* MoSeTe in P-3m1, two-dimensional (2D) nanosheet, 3L: LDA (remark: doubtful) CBM depth below vacuum 4.64 eV
* Bi4SeTe5 in Pm, two-dimensional (2D) nanosheet, 2L: PBE+D3(BJ) (remark: doubtful) CBM depth below vacuum 4.68 eV